Computed values

NO adlayer on Al-terminated NiAl(100), 1.0 nm² surface supercell; rev-vdW-DF2 (remark: the surface itself rearranges; a forced packing, past saturation); φ (coverage 14.1 nm⁻²): 6.26 eV; Δq_Bader per adsorbate (mean, negative for electron gain) at 14.1 nm⁻²: -1.36 e
pseudomorphic Si0.5Ge0.5 on Si(001), Ge atom (bonded to 2 Si at 2.42 to 2.47 Å and 1 Ge at 2.45 Å; 2.1 Å from the defect's centre; 6.4 Å into the Si0.5Ge0.5 from the interface) at a Ge vacancy (charge -1; spin moment 1 μB; 7.8 Å into the Si0.5Ge0.5 from the interface) in a stack; HSE06 ΔSCF (remark: atoms' shifts narrowly missed their lab check; one small model of the interface; the mean of any spin-split line); Ge 2p BE shift vs. the same atom without the defect: -0.80 eV